Calculated properties

- CaCrO$_{5}$P [C2/c]: r2SCAN+U (remark: without LO-TO splitting) highest zone-center phonon 1062 cm-1